Computed values

| formula | symmetry | system | functional | remark | result |
|---|---|---|---|---|---|
| rhombohedral Hf$_3$Zr$_4$N$_7$ | R3, rhombohedral | - | OFR2 | - | DOS near E$_F$ (about ±0.4 eV) 0.333 states/eV per atom |
| rhombohedral NbW$_3$Al$_2$N$_6$ | R3, rhombohedral | carbon-for-nitrogen substitution (CN) (site 3 of 4), with 5.56% carbon | r²SCAN | - | average distance from the dopant site to its nearest neighbor 2.006 Å |
| hexagonal NiCu | P6$_3$/mmc, hexagonal | - | r²SCAN | - | average volume per atom 10.9 Å3/atom |
| orthorhombic BaP$_2$O$_4$H$_4$ | Ccce, orthorhombic | chlorine-for-oxygen substitution (ClO), site fraction 1/16 | GGA-PBEsol | doubtful: it includes the strain energy of another functional's geometry | substitution energy E$_{sub}$ 3.54 eV |
| monoclinic MgSnFeF$_6$(100) slab | C2, monoclinic | 7.9 Å thick film | HSE12s | - | electron affinity 2.05 eV |
| monoclinic AgCuIn$_2$TeS$_3$ | Cm, monoclinic | - | GGA-PBEsol | - | average volume per atom 24.2 Å3/atom |
| La8PdSn2 | C2/m | (001) surface, 6.4 Å film | HSE06 | - | computed band gap 0.00 eV |
| tetragonal Y$_2$Pd$_5$Ge$_2$ | P4/mmm, tetragonal | - | r²SCAN | - | average volume per atom 17.7 Å3/atom |
| orthorhombic CaYCu$_2$Ga$_4$(110) slab | Amm2, orthorhombic | 8.9 Å thick film | r²SCAN | - | workfunction 3.29 eV |
| tetragonal Zr$_2$Ti$_2$PdAu | I$\bar{4}$m2, tetragonal | - | GGA-PBEsol | - | B$_0$ 139 GPa |
| trigonal RaSr$_2$S$_3$(11$\bar{2}$0) slab | P$\bar{3}$m1, trigonal | 8.7 Å thick film | HSE06 | - | electron affinity 1.64 eV |
| tetragonal Hf$_2$CrN$_3$(001) slab | I4/mmm, tetragonal | 6.6 Å thick film | PBEsol+DMFT | - | long-time d-shell moment in the paramagnet (maximum over sites) 3.000 Bohr magnetons; largest instantaneous d-shell magnetic moment 3.320 Bohr magnetons |
| tetragonal ordered Zr$_{0.5}$Ti$_{1.5}$Mn | P4/mmm, tetragonal | - | PET-OMat-S (machine-learned potential) | - | B$_0$ 122 GPa |
| monoclinic Au$_3$CuIn | P2$_1$/c, monoclinic | - | PET-OMat-S (machine-learned potential) | - | ΔH$_f$ -0.11 eV atom⁻¹ |
| rhombohedral ordered Ba$_{0.75}$Sr$_{0.25}$Mg$_2$ | R3m, rhombohedral | - | LDA | - | DOS near E$_F$ (about ±0.4 eV) 0.887 states/eV per atom |
| TiTa2NbCo8 | Pmm2 | neutral Ta vacancy (next to 12 Co, 2 Nb and 2 Ta), 24-atom cell | r²SCAN+rVV10 | - | DOS near E$_F$ (about ±0.4 eV) 1.136 states/eV per atom; spin polarization near the Fermi level -15.24 %; total spin magnetic moment of the cell 20.2 Bohr magnetons; highest spin magnetic moment among all atomic sites 1.585 Bohr magnetons |
| rhombohedral Sb$_{10}$Se$_3$ | R$\bar{3}$m, rhombohedral | sulfur-for-selenium substitution (SSe) (6-fold site), site fraction 1/12 | LDA | - | DOS near E$_F$ (about ±0.4 eV) 0.160 states/eV per atom |
| rhombohedral Y$_2$CS | R$\bar{3}$m, rhombohedral | nitrogen-for-carbon substitution (NC), site fraction 1/7 | SevenNet-l3i5+D3(BJ) (machine-learned potential) | - | substitution energy E$_{sub}$ -2.80 eV |
| tetragonal ordered MgSe$_{0.5}$Te$_{0.5}$(110) slab | P4/mmm, tetragonal | 17.1 Å thick film | mBEEF | - | electron affinity 3.96 eV |
| triclinic CaB$_2$O$_4$ | P1, triclinic | neutral boron-site vacancy (VB) (3-fold site), periodic cell with 28 atoms | PBEsol+D3 | - | total spin magnetic moment of the cell 1 Bohr magnetons; highest spin magnetic moment among all atomic sites 0.760 Bohr magnetons |
| wurtz-stannite MgCu$_2$SiSe$_4$ | - | platinum-for-silicon substitution (PtSi), site fraction 1/4 | r²SCAN | - | substitution energy E$_{sub}$ 2.16 eV |
| ZrTaC | C2/m | - | GGA-PBEsol | - | softest optical mode frequency at q = 0 (negative if unstable) 134.0 cm-1 |
| Y3Sc2InN6 | C2/m | (100) surface, 5.0 Å film | HSE12 | - | computed band gap 0.43 eV |
| Cd4Zn4S3Se5 | P3m1 | Te substituting for Se (site 2 of 5), 1 in 15 | r²SCAN | - | lattice constant a 4.095 Å; c-axis lattice parameter 27.18 Å; average of the 4 shortest interatomic distances from the doping site 2.758 Å; volume change per atom 0.917 % |